{"formula": "GaInZnO4", "sg": "R3m", "case": "Zr_Zn, ordered host, defect in charge state +2", "xc": "HSE06 hybrid DFT", "remark": "its small supercell probably lowers the symmetry", "d_Zr–O (3 nearest O) [angstrom]": 1.98, "Zr–O stretching force constant for the 3 nearest O neighbors [eV/Å²]": 14.7, "separation between zirconium and its 4th closest neighboring oxygen atom [angstrom]": 2.00, "Zr–O stretching force constant for the 4th nearest O atom [eV/Å²]": 12.5, "separation between zirconium and its 5th closest neighboring oxygen atom [angstrom]": 2.33, "Zr–O stretching force constant for the 5th nearest O atom [eV/Å²]": 0.9}